SrTeO$_4$ [I4$_1$/a, tetragonal], (101) face by r2SCAN meta-GGA => surface formation energy 0.70 J/m2
Th$_2$B$_2$C$_3$ [Pnnm, orthorhombic], (111) face by r2SCAN meta-GGA => surface formation energy 1.17 J/m2
In$_2$SbP [I$\bar{4}$2d, tetragonal], (101) face by r²SCAN+rVV10 => surface formation energy 0.80 J/m2
Pt$_2$SrB [P6$_2$22, hexagonal], (10$\bar{1}$2) face by r2SCAN meta-GGA => surface formation energy 1.14 J/m2
Sn$_2$CuCoZr$_2$ [P3m1, trigonal], (10$\bar{1}$2) face by r2SCAN meta-GGA => surface formation energy 1.60 J/m2
Sc4TiNi5 [P4/mmm], (110) surface, no spin by r2SCAN meta-GGA => surface formation energy 1.47 J/m2
Bi$_4$GeTe$_7$ [P$\bar{3}$m1, trigonal], (10$\bar{1}$1) face by r²SCAN+rVV10 => surface formation energy 0.48 J/m2
Ba5Ru2O10 [P63/mmc], (10-12) surface by r2SCAN meta-GGA => surface formation energy 0.83 J/m2
Zn$_2$GdBaGe$_2$ [P$\bar{3}$m1, trigonal], (0001) face by r2SCAN meta-GGA => surface formation energy 0.83 J/m2
Zn$_2$CdO$_3$ [Cc, monoclinic], (101) face by r2SCAN meta-GGA => surface formation energy 1.03 J/m2
Ga$_5$MnV [Cmmm, orthorhombic], (210) face by r2SCAN meta-GGA (remark: perhaps lowered by a distortion) => surface formation energy 1.21 J/m2
CrIn$_3$F$_6$ [R$\bar{3}$, rhombohedral], (01$\bar{1}$2) face by r²SCAN+U => surface formation energy 0.14 J/m2
C14 Mn$_2$Nb, (10$\bar{1}$1) face by r2SCAN meta-GGA => surface formation energy 2.41 J/m2
Co4Ga3Ge [Im-3m], (110) surface by r2SCAN meta-GGA => surface formation energy 1.35 J/m2
Li2PtAl [F-43m], (331) surface by r2SCAN meta-GGA => surface formation energy 1.05 J/m2
CaH$_4$As$_2$O$_8$ [P$\bar{1}$, triclinic], (010) face by r²SCAN+rVV10 (remark: may be polar) => surface formation energy 0.55 J/m2